Relaxed structures from a DFT study of interstitial H near the interface of HfO2 on GaN(0001)

They can include metastable forms and reference structures, such as a clean host or a free molecule. Learned potentials proposed many of the starting structures, and made any amorphous part.

A periodic cell (Ga75H5Hf36N75O73, charge +1), relaxed in r2SCAN:
264
Lattice="11.4785 0 0 -0.4415 11.47 0 0.3635 -0.1144 23.3649" pbc="T T T"
N 6.719 0.418 0.077
N 8.947 2.603 0.075
N 5.779 3.377 0.079
N 2.57 3.971 0.101
N 10.979 4.721 0.13
N 4.901 6.371 0.103
N 1.838 7.026 0.137
N 10.257 7.875 0.104
N 0.999 10.253 0.124
N 0.57 1.597 0.164
N 6.997 8.632 0.197
N 4.174 9.348 0.194
N 8.008 5.635 0.257
N 9.32 10.932 0.303
N 3.673 0.985 0.35
Ga 4.371 4.566 0.711
Ga 0.563 8.43 0.677
Ga 8.808 9.084 0.683
Ga 2.817 10.601 0.729
Ga 8.478 0.851 0.775
Ga 10.729 2.914 0.801
Ga 7.546 3.788 0.773
Ga 1.26 5.25 0.768
Ga 9.833 6.098 0.795
Ga 5.844 10.078 0.828
Ga 5.397 1.628 0.862
Ga 2.247 2.2 0.882
Ga 6.632 6.857 0.933
Ga 3.572 7.607 0.851
Ga -0.355 11.399 0.953
N 8.468 0.764 2.747
N 4.443 4.573 2.717
N 1.355 5.292 2.736
N 8.866 9.149 2.696
N 2.76 10.68 2.728
N 5.386 1.543 2.798
N 2.269 2.251 2.824
N 10.674 3.008 2.78
N 7.576 3.814 2.751
N 9.77 6.085 2.756
N 6.672 6.855 2.843
N 3.604 7.621 2.785
N 0.519 8.394 2.763
N 5.828 9.976 2.79
N -0.392 11.436 2.853
Ga 1.851 7.053 3.305
Ga 10.164 7.88 3.296
Ga 1.006 10.219 3.323
Ga 6.713 0.273 3.423
Ga 3.622 0.988 3.399
Ga 8.901 2.535 3.405
Ga 5.799 3.335 3.39
Ga 2.701 4.047 3.397
Ga 11.082 4.799 3.402
Ga 8.016 5.581 3.426
Ga 4.9 6.328 3.422
Ga 7.124 8.667 3.405
Ga 4.065 9.418 3.389
Ga 9.302 10.916 3.401
Ga 0.5 1.761 3.454
N 5.805 3.311 5.348
N 1.846 7.082 5.311
N 10.194 7.879 5.317
N 0.969 10.214 5.319
N 6.703 0.235 5.369
N 3.604 0.99 5.354
N 0.495 1.762 5.398
N 8.9 2.524 5.372
N 2.701 4.064 5.361
N 11.09 4.822 5.374
N 8.018 5.595 5.383
N 4.911 6.353 5.373
Ga 0.521 8.404 5.374
N 7.138 8.646 5.369
N 4.046 9.399 5.354
N 9.326 10.919 5.362
Ga 11.522 -0.024 5.997
Ga 8.46 0.737 6.016
Ga 5.375 1.512 5.97
Ga 2.275 2.266 5.982
Ga 10.655 3.042 6.036
Ga 7.574 3.801 5.997
Ga 4.474 4.569 5.992
Ga 1.371 5.32 6.014
Ga 9.781 6.098 6.025
Ga 6.679 6.868 6.012
Ga 3.593 7.629 6.005
Ga 8.889 9.155 6.037
Ga 5.811 9.919 6.001
Ga 2.739 10.678 5.994
H 0.268 8.163 7.263
N 11.526 -0.027 7.95
N 5.377 1.486 7.909
N 2.271 2.26 7.928
N 7.578 3.789 7.948
N 4.479 4.566 7.936
N 2.701 10.663 7.939
N 8.464 0.713 7.97
N 10.664 3.047 8.009
N 1.373 5.329 7.982
N 9.768 6.105 7.993
N 6.669 6.87 7.974
N 3.562 7.617 7.967
N 8.886 9.143 7.998
N 5.789 9.905 7.951
N 0.45 8.35 8.241
Ga 3.613 0.994 8.541
Ga 5.798 3.266 8.538
Ga 6.684 0.21 8.593
Ga 0.523 1.749 8.604
Ga 8.885 2.496 8.591
Ga 2.724 4.034 8.559
Ga 7.985 5.578 8.595
Ga 4.901 6.345 8.605
Ga 4.033 9.402 8.608
Ga 0.937 10.216 8.602
Ga 11.086 4.841 8.664
Ga 1.854 7.065 8.69
Ga 7.104 8.66 8.65
Ga 9.343 10.921 8.663
Ga 10.092 7.851 8.779
N 6.69 0.194 10.537
N 3.632 0.993 10.46
N 5.801 3.246 10.461
N 2.754 4.026 10.494
N 7.965 5.574 10.543
N 0.922 10.187 10.524
N 0.554 1.752 10.575
N 8.884 2.472 10.558
N 4.868 6.347 10.569
N 1.792 7.099 10.647
N 7.103 8.674 10.602
N 4.017 9.405 10.559
N 9.366 10.921 10.627
N 11.094 4.85 10.675
N 10.148 7.865 10.703
Ga 2.362 2.252 11.139
Ga 10.662 3.015 11.089
Ga 7.535 3.767 11.062
Ga 4.519 4.519 11.139
Ga 2.7 10.709 11.102
Ga 8.428 0.663 11.188
Ga 5.385 1.485 11.164
Ga 1.462 5.253 11.184
Ga 6.656 6.886 11.155
Ga 3.566 7.648 11.225
Ga 0.452 8.44 11.162
Ga 11.566 -0.027 11.283
Ga 5.756 9.938 11.287
Ga 9.674 6.087 11.353
Ga 8.843 9.163 11.408
O 10.591 2.797 12.939
O 7.509 3.654 12.925
O 2.496 11.02 12.877
O 5.356 1.283 12.963
O 2.503 2.369 13.024
O 4.822 4.23 12.958
O 2.082 5.254 12.976
O 6.402 6.898 12.991
O 0.616 8.626 13.024
H 8.799 9.275 12.953
O 0.323 0.08 13.146
O 8.295 0.609 13.107
O 9.182 6.188 13.111
O 3.386 7.869 13.099
O 5.624 9.926 13.142
Hf 8.812 2.463 13.925
Hf 1.539 7.04 13.906
Hf 0.699 1.936 13.999
Hf 6.485 5.105 14.095
Hf 3.917 0.826 14.172
Hf 5.139 8.036 14.201
Hf 3.388 4.354 14.374
Hf 1.229 10.196 14.357
O 4.726 6.034 14.633
O 11.436 5.977 14.678
Hf 6.883 11.078 14.65
Hf 9.432 6.181 15.045
O 6.82 9 14.975
O 8.911 4.106 15.074
O 1.877 0.807 15.169
O 1.498 3.412 15.204
O 3.084 10.446 15.177
O 10.458 1.848 15.379
O 2.425 5.922 15.44
O 5.564 0.393 15.548
O 7.753 1.697 15.539
O 3.985 2.532 15.464
O 1.456 8.275 15.495
O 7.434 6.343 15.597
O 6.031 4.099 15.776
O 11.325 10.158 15.812
O 8.553 10.715 15.872
O 4.297 8.38 16.129
O 9.699 7.936 16.247
Hf 0.703 4.943 16.329
Hf 10.709 0.176 16.679
Hf 6.006 2.226 16.702
Hf 7.832 8.827 16.657
Hf 9.359 3.134 16.924
O 9.993 5.246 16.86
Hf 4.199 10.395 16.859
Hf 2.517 2.209 17.046
Hf 2.985 7.133 17.016
O 6.248 10.177 17.121
Hf 0.002 8.593 17.193
O 4.652 5.86 17.317
O 2.435 4.347 17.362
Hf 6.677 5.465 17.428
O 0.713 6.587 17.528
O 0.845 1.192 17.559
O 7.529 3.451 17.599
O 11.399 3.59 17.604
O 3.55 0.513 17.712
O 6.886 7.511 17.923
O 2.058 8.903 17.875
O 9.797 1.427 18.052
O 4.427 2.826 18.108
O 10.65 10.207 18.205
O 6.119 0.92 18.349
O 8.215 9.576 18.661
Hf 3.829 4.725 18.8
O 8.432 5.81 18.799
O 4.44 9.832 18.846
Hf 10.411 5.629 18.856
O 3.07 6.721 19.084
O 10.428 7.662 19.131
Hf 11.525 2.259 19.189
Hf 6.395 10.572 19.151
O 2.128 2.727 19.323
O 5.868 4.853 19.256
Hf 4.329 1.144 19.621
O 10.057 3.724 19.615
Hf 7.936 7.591 19.708
Hf 2.866 8.938 19.718
Hf 9.652 10.483 19.953
O 11.411 0.569 20.322
O 8.367 0.173 20.427
O 6.456 8.929 20.432
O 2.361 10.732 20.355
O 5.716 0.055 20.738
O 5.541 2.507 20.698
O 1.342 5.13 20.721
O 1.354 7.91 20.846
O 3.891 4.702 20.954
O 9.044 8.757 21.015
O 10.056 5.904 21.068
O 4.007 7.925 21.127
Hf 6.149 4.411 21.163
O 6.907 6.462 21.169
O 11.178 9.867 21.246
O 2.954 1.495 21.331
O 11.66 2.863 21.279
O 7.927 3.419 21.264
Hf 10.845 7.837 21.289
Hf 2.128 3.348 21.419
Hf 2.634 6.439 21.399
Hf 7.091 1.335 21.488
Hf 1.447 -0.048 21.606
Hf 9.975 3.928 21.649
Hf 5.796 8.024 22.036
H 8.26 5.755 22.63
H 3.99 0.988 22.698
H 9.778 10.834 22.655

A periodic cell (Ga75H5Hf36N75O73, charge +1), relaxed in r2SCAN:
264
Lattice="11.4785 0 0 -0.4415 11.47 0 0.3635 -0.1144 23.3649" pbc="T T T"
N 6.729 0.421 0.073
N 8.957 2.606 0.073
N 5.787 3.381 0.075
N 2.574 3.976 0.104
N 10.986 4.728 0.134
N 4.906 6.377 0.105
N 1.845 7.027 0.125
N 10.261 7.875 0.093
N 1.007 10.257 0.103
N 0.578 1.597 0.167
N 7.011 8.635 0.201
N 4.18 9.349 0.198
N 8.022 5.639 0.265
N 9.335 10.928 0.315
N 3.68 0.984 0.354
Ga 4.378 4.57 0.71
Ga 0.568 8.432 0.684
Ga 8.826 9.078 0.71
Ga 2.815 10.6 0.74
Ga 8.492 0.849 0.772
Ga 10.74 2.918 0.803
Ga 7.557 3.791 0.773
Ga 1.268 5.263 0.781
Ga 9.847 6.11 0.815
Ga 5.854 10.079 0.83
Ga 5.405 1.629 0.859
Ga 2.254 2.202 0.884
Ga 6.641 6.861 0.934
Ga 3.569 7.606 0.863
Ga -0.334 11.394 0.966
N 8.48 0.764 2.745
N 4.453 4.574 2.713
N 1.365 5.311 2.747
N 0.531 8.397 2.7
N 8.895 9.137 2.721
N 2.752 10.674 2.736
N 5.394 1.544 2.794
N 2.277 2.256 2.823
N 10.686 3.01 2.782
N 7.588 3.819 2.751
N 9.79 6.107 2.778
N 6.681 6.856 2.844
N 3.601 7.622 2.793
N 5.842 9.976 2.791
N -0.372 11.424 2.865
Ga 6.724 0.276 3.417
Ga 3.624 0.983 3.39
Ga 8.913 2.536 3.4
Ga 5.807 3.337 3.382
Ga 2.706 4.057 3.389
Ga 11.094 4.805 3.403
Ga 8.034 5.59 3.422
Ga 4.903 6.332 3.412
Ga 1.825 7.094 3.352
Ga 10.239 7.899 3.364
Ga 7.143 8.666 3.402
Ga 4.071 9.419 3.382
Ga 1.001 10.163 3.376
Ga 9.317 10.914 3.401
Ga 0.511 1.754 3.451
N 3.616 0.998 5.346
N 5.815 3.312 5.342
N 1.859 7.091 5.316
N 4.058 9.404 5.348
N 0.979 10.199 5.332
N 6.714 0.24 5.365
N 0.501 1.766 5.398
N 8.91 2.524 5.372
N 2.713 4.063 5.356
N 11.096 4.826 5.382
N 8.032 5.597 5.386
N 4.932 6.348 5.365
N 10.256 7.896 5.367
N 7.149 8.646 5.373
N 9.333 10.919 5.369
Ga 0.582 8.407 5.861
Ga 11.54 -0.029 5.981
Ga 8.471 0.735 6.011
Ga 5.383 1.515 5.958
Ga 2.282 2.268 5.97
Ga 10.664 3.046 6.03
Ga 7.583 3.8 5.981
Ga 4.482 4.569 5.98
Ga 1.388 5.329 5.993
Ga 9.794 6.119 6.006
Ga 6.691 6.868 6.001
Ga 3.611 7.624 5.979
Ga 8.91 9.144 6.016
Ga 5.817 9.924 5.983
Ga 2.744 10.687 5.975
N 0.709 8.42 7.845
N 11.517 -0.022 7.945
N 5.379 1.488 7.902
N 2.271 2.262 7.92
N 7.574 3.77 7.938
N 4.483 4.565 7.928
N 3.613 7.619 7.947
H 11.263 8.007 7.876
N 5.777 9.926 7.939
N 2.712 10.68 7.928
N 8.466 0.712 7.971
N 10.664 3.055 8.011
N 1.373 5.329 7.971
N 9.756 6.101 8.005
N 6.681 6.869 7.975
N 8.854 9.157 8.005
Ga 3.616 1 8.53
Ga 5.79 3.26 8.533
Ga 2.725 4.034 8.546
Ga 6.684 0.222 8.59
Ga 0.525 1.753 8.595
Ga 8.89 2.491 8.59
Ga 7.949 5.532 8.592
Ga 4.91 6.338 8.598
Ga 1.894 7.074 8.611
Ga 7.038 8.678 8.647
Ga 4.026 9.412 8.591
Ga 0.945 10.229 8.562
Ga 11.098 4.842 8.667
Ga 9.344 10.933 8.671
Ga 9.712 7.761 8.913
N 6.686 0.195 10.535
N 3.626 0.995 10.452
N 5.798 3.246 10.456
N 2.753 4.026 10.482
N 7.963 5.571 10.543
N 4.012 9.407 10.544
N 0.911 10.18 10.486
N 0.551 1.75 10.567
N 8.881 2.471 10.557
N 4.864 6.346 10.562
N 1.782 7.106 10.577
N 7.099 8.674 10.603
N 9.357 10.918 10.636
N 11.091 4.847 10.679
N 10.128 7.857 10.728
Ga 2.358 2.254 11.133
Ga 10.661 3.007 11.089
Ga 7.527 3.757 11.071
Ga 4.514 4.518 11.135
Ga 0.461 8.437 11.122
Ga 2.691 10.709 11.085
Ga 8.419 0.668 11.197
Ga 5.375 1.485 11.16
Ga 1.466 5.264 11.157
Ga 6.646 6.883 11.16
Ga 3.555 7.65 11.202
Ga 11.566 -0.029 11.272
Ga 5.741 9.944 11.29
Ga 9.672 6.047 11.388
Ga 8.82 9.188 11.445
O 10.582 2.791 12.936
O 7.509 3.652 12.93
O 2.077 5.263 12.95
O 2.485 11.017 12.861
O 5.342 1.283 12.956
O 2.494 2.373 13.017
O 4.818 4.227 12.951
O 6.399 6.898 12.991
O 0.608 8.613 12.986
H 8.79 9.264 12.986
O 0.316 0.074 13.132
O 8.285 0.605 13.114
O 9.166 6.182 13.125
O 3.376 7.861 13.076
O 5.612 9.921 13.139
Hf 8.809 2.456 13.938
Hf 1.525 7.036 13.899
Hf 0.692 1.931 13.997
Hf 6.478 5.105 14.1
Hf 3.907 0.823 14.168
Hf 5.125 8.037 14.194
Hf 1.221 10.188 14.344
Hf 3.377 4.348 14.361
O 4.719 6.03 14.625
O 11.428 5.969 14.671
Hf 6.877 11.075 14.671
O 6.812 8.992 14.971
O 8.914 4.097 15.087
Hf 9.428 6.174 15.064
O 1.868 0.797 15.156
O 1.492 3.412 15.191
O 3.077 10.439 15.162
O 10.455 1.839 15.375
O 2.42 5.916 15.425
O 5.55 0.394 15.545
O 7.749 1.686 15.547
O 3.973 2.533 15.457
O 1.446 8.276 15.475
O 7.431 6.339 15.601
O 6.032 4.093 15.775
O 11.321 10.152 15.803
O 8.552 10.707 15.871
O 4.29 8.373 16.118
O 9.695 7.93 16.249
Hf 0.701 4.937 16.327
Hf 10.712 0.17 16.68
Hf 5.999 2.224 16.708
Hf 7.824 8.818 16.657
Hf 9.361 3.129 16.94
O 10.001 5.242 16.869
Hf 4.187 10.388 16.853
Hf 2.984 7.119 17.011
Hf 2.514 2.211 17.052
O 6.242 10.183 17.105
Hf 0.004 8.591 17.195
O 4.651 5.852 17.311
O 2.435 4.353 17.359
Hf 6.672 5.46 17.435
O 0.725 6.588 17.513
O 0.849 1.178 17.558
O 7.526 3.45 17.604
O 11.409 3.567 17.587
O 3.554 0.515 17.705
O 6.874 7.51 17.924
O 2.065 8.904 17.861
O 9.797 1.42 18.053
O 4.427 2.829 18.105
O 10.649 10.206 18.201
O 6.123 0.923 18.351
O 8.208 9.575 18.654
Hf 3.825 4.724 18.807
O 8.434 5.819 18.799
O 4.442 9.828 18.837
Hf 10.412 5.641 18.865
O 3.074 6.722 19.075
O 10.454 7.669 19.12
Hf 6.392 10.573 19.146
Hf 11.532 2.257 19.192
O 2.133 2.722 19.316
O 5.865 4.856 19.26
Hf 4.326 1.145 19.626
O 10.066 3.725 19.607
Hf 7.92 7.594 19.715
Hf 2.867 8.935 19.713
Hf 9.652 10.484 19.95
O 11.408 0.57 20.322
O 2.365 10.734 20.346
O 8.365 0.171 20.422
O 6.452 8.934 20.438
O 5.715 0.054 20.735
O 5.544 2.507 20.697
O 1.357 5.125 20.712
O 1.359 7.908 20.839
O 3.897 4.701 20.959
O 9.047 8.753 21
O 10.066 5.906 21.06
O 4.01 7.925 21.12
Hf 6.154 4.412 21.17
O 6.904 6.464 21.172
O 11.177 9.87 21.242
O 2.958 1.498 21.329
O 11.664 2.866 21.278
O 7.933 3.42 21.261
Hf 10.85 7.842 21.295
Hf 2.133 3.351 21.433
Hf 2.638 6.442 21.406
Hf 7.094 1.334 21.485
Hf 1.453 -0.051 21.609
Hf 9.982 3.93 21.651
Hf 5.792 8.03 22.049
H 8.282 5.763 22.638
H 3.997 0.98 22.701
H 9.797 10.814 22.668

A periodic cell (Ga75H5Hf36N75O73, charge +1), relaxed in r2SCAN:
264
Lattice="11.4785 0 0 -0.4415 11.47 0 0.3635 -0.1144 23.3649" pbc="T T T"
N 6.718 0.415 0.078
N 8.951 2.592 0.058
N 5.775 3.366 0.069
N 2.572 3.963 0.099
N 4.889 6.37 0.096
N 1.841 7.024 0.1
N 10.251 7.867 0.112
N 1.003 10.251 0.1
N 0.573 1.57 0.172
N 10.979 4.725 0.179
N 6.992 8.638 0.188
N 4.165 9.342 0.207
N 8.015 5.637 0.29
N 9.331 10.929 0.31
N 3.671 0.971 0.366
Ga 7.545 3.77 0.746
Ga 4.372 4.561 0.705
Ga 0.576 8.429 0.664
Ga 8.804 9.086 0.678
Ga 8.481 0.839 0.771
Ga 10.736 2.887 0.781
Ga 1.282 5.266 0.76
Ga 9.841 6.107 0.831
Ga 5.835 10.077 0.831
Ga 2.803 10.59 0.758
Ga 5.393 1.618 0.866
Ga 2.247 2.194 0.882
Ga 6.612 6.867 0.91
Ga 3.555 7.6 0.863
Ga -0.335 11.371 0.98
N 8.465 0.76 2.744
N 7.566 3.783 2.722
N 4.451 4.568 2.712
N 1.388 5.317 2.73
N 0.541 8.398 2.674
N 8.865 9.155 2.689
N 5.378 1.531 2.8
N 2.268 2.251 2.825
N 10.677 2.962 2.758
N 6.639 6.869 2.818
N 3.573 7.618 2.801
N 5.825 9.972 2.791
N 2.734 10.664 2.756
N 9.775 6.097 2.868
N -0.373 11.399 2.88
Ga 11.148 4.729 3.312
Ga 7.927 5.557 3.335
Ga 10.248 7.981 3.282
Ga 6.711 0.267 3.425
Ga 3.61 0.973 3.403
Ga 8.902 2.524 3.399
Ga 5.788 3.319 3.389
Ga 2.71 4.048 3.396
Ga 4.872 6.332 3.419
Ga 1.803 7.102 3.389
Ga 7.127 8.668 3.399
Ga 4.058 9.413 3.397
Ga 0.996 10.14 3.423
Ga 9.304 10.921 3.407
Ga 0.512 1.727 3.459
N 5.809 3.308 5.346
N 11.12 4.789 5.318
N 7.97 5.579 5.32
Ga 9.775 6.108 5.284
N 10.23 7.933 5.293
N 6.706 0.236 5.37
N 3.603 0.987 5.357
N 0.497 1.76 5.402
N 8.904 2.528 5.367
N 2.705 4.064 5.36
N 4.911 6.353 5.37
N 1.809 7.108 5.359
N 7.138 8.643 5.361
N 4.05 9.399 5.359
N 0.955 10.153 5.38
N 9.326 10.923 5.366
Ga 8.464 0.736 6.017
Ga 5.374 1.507 5.97
Ga 2.278 2.265 5.985
Ga 10.657 3.035 6.038
Ga 7.577 3.793 5.996
Ga 4.477 4.57 5.991
Ga 1.384 5.332 6.013
Ga 6.673 6.877 6.008
Ga 3.582 7.627 6.001
Ga 0.503 8.379 6.025
Ga 8.886 9.153 6.029
Ga 5.81 9.919 6.001
Ga 2.727 10.672 5.998
Ga 11.096 11.433 6.001
H 9.895 6.113 7.241
N 5.388 1.492 7.91
N 2.281 2.269 7.93
N 7.591 3.803 7.946
N 4.493 4.571 7.934
N 2.72 10.673 7.945
N 11.537 -0.021 7.955
N 8.471 0.728 7.97
N 10.676 3.052 8.011
N 1.377 5.329 7.982
N 6.681 6.872 7.969
N 3.575 7.624 7.964
N 0.479 8.378 7.984
N 8.899 9.152 7.988
N 5.809 9.907 7.951
N 9.79 6.101 8.246
Ga 3.622 0.999 8.541
Ga 5.806 3.269 8.539
Ga 6.694 0.214 8.592
Ga 0.538 1.743 8.606
Ga 8.896 2.505 8.599
Ga 2.738 4.044 8.557
Ga 7.951 5.578 8.64
Ga 4.9 6.355 8.604
Ga 1.819 7.118 8.626
Ga 4.047 9.408 8.602
Ga 0.948 10.185 8.575
Ga 11.15 4.797 8.734
Ga 10.211 7.947 8.736
Ga 7.128 8.663 8.651
Ga 9.354 10.936 8.655
N 6.703 0.202 10.536
N 3.645 1.007 10.462
N 5.818 3.255 10.462
N 2.769 4.036 10.493
N 0.938 10.195 10.508
N 0.567 1.761 10.578
N 8.896 2.484 10.565
N 7.97 5.583 10.573
N 4.881 6.357 10.568
N 1.797 7.114 10.607
N 7.121 8.68 10.602
N 4.033 9.416 10.555
N 9.378 10.934 10.62
N 11.119 4.846 10.714
N 10.188 7.895 10.672
Ga 2.374 2.264 11.141
Ga 10.675 3.014 11.11
Ga 7.545 3.773 11.082
Ga 4.533 4.528 11.137
Ga 2.712 10.719 11.092
Ga 8.44 0.67 11.188
Ga 5.396 1.492 11.163
Ga 1.487 5.276 11.179
Ga 6.663 6.9 11.169
Ga 3.569 7.658 11.204
Ga 0.48 8.454 11.16
Ga 11.583 -0.023 11.274
Ga 9.698 6.118 11.338
Ga 5.77 9.944 11.284
Ga 8.869 9.173 11.392
O 7.515 3.663 12.941
H 8.825 9.275 12.939
O 2.504 11.031 12.87
O 5.37 1.292 12.963
O 2.51 2.385 13.029
O 10.597 2.792 12.952
O 4.826 4.234 12.958
O 2.093 5.27 12.972
O 6.411 6.909 13.003
O 0.633 8.634 13.024
O 0.336 0.085 13.142
O 8.304 0.613 13.108
O 9.224 6.228 13.101
O 3.391 7.873 13.085
O 5.635 9.933 13.139
Hf 8.817 2.464 13.934
Hf 1.546 7.048 13.912
Hf 0.707 1.937 14.004
Hf 6.475 5.113 14.102
Hf 3.928 0.833 14.168
Hf 5.138 8.047 14.196
Hf 3.384 4.357 14.368
Hf 1.239 10.204 14.354
O 4.722 6.041 14.631
Hf 6.889 11.081 14.647
O 11.447 5.983 14.686
Hf 9.441 6.189 15.039
O 6.822 9.005 14.979
O 8.942 4.11 15.076
O 1.89 0.812 15.171
O 1.499 3.419 15.208
O 3.098 10.449 15.167
O 10.467 1.847 15.386
O 2.43 5.924 15.447
O 5.573 0.4 15.547
O 7.762 1.702 15.544
O 3.991 2.54 15.46
O 1.465 8.283 15.498
O 7.444 6.341 15.594
O 6.04 4.104 15.783
O -0.143 10.167 15.814
O 8.559 10.72 15.873
O 4.304 8.387 16.128
O 9.705 7.943 16.245
Hf 0.708 4.951 16.338
Hf 10.712 0.179 16.685
Hf 6.013 2.23 16.706
Hf 7.838 8.836 16.659
Hf 9.371 3.141 16.929
O 9.997 5.258 16.869
Hf 4.206 10.402 16.856
Hf 2.524 2.211 17.041
Hf 2.992 7.144 17.016
O 6.253 10.182 17.125
Hf 0.005 8.6 17.192
O 4.662 5.868 17.314
O 2.436 4.348 17.37
Hf 6.691 5.468 17.429
O 0.718 6.598 17.534
O 0.85 1.2 17.561
O 7.54 3.455 17.601
O 11.402 3.602 17.619
O 3.556 0.519 17.704
O 6.899 7.513 17.921
O 2.062 8.915 17.87
O 9.806 1.433 18.058
O 4.435 2.834 18.102
O 10.654 10.21 18.212
O 6.119 0.926 18.352
O 8.216 9.583 18.665
Hf 3.84 4.733 18.791
O 8.435 5.807 18.815
O 4.44 9.844 18.845
Hf 10.415 5.63 18.865
O 3.076 6.728 19.081
O 10.417 7.66 19.141
Hf 11.536 2.26 19.196
Hf 6.395 10.58 19.155
O 2.15 2.705 19.326
O 5.876 4.859 19.255
Hf 4.32 1.154 19.621
O 10.064 3.72 19.627
Hf 7.937 7.596 19.712
Hf 2.857 8.966 19.715
Hf 9.65 10.492 19.959
O 11.398 0.581 20.336
O 2.351 10.761 20.339
O 8.36 0.18 20.43
O 6.453 8.933 20.431
O 5.709 0.063 20.742
O 5.541 2.517 20.691
O 1.34 5.13 20.7
O 1.343 7.92 20.822
O 3.892 4.713 20.948
O 9.04 8.763 21.021
O 10.06 5.903 21.085
O 3.996 7.951 21.12
Hf 6.151 4.422 21.161
O 6.902 6.471 21.176
O 11.68 2.876 21.298
O 7.928 3.435 21.27
Hf 10.84 7.844 21.294
O 11.173 9.876 21.252
O 2.961 1.499 21.353
Hf 2.152 3.356 21.412
Hf 2.628 6.452 21.367
Hf 7.083 1.341 21.491
Hf 1.444 -0.036 21.62
Hf 9.978 3.928 21.651
Hf 5.78 8.035 22.033
H 3.988 0.962 22.712
H 8.305 5.767 22.661
H 9.807 10.836 22.665
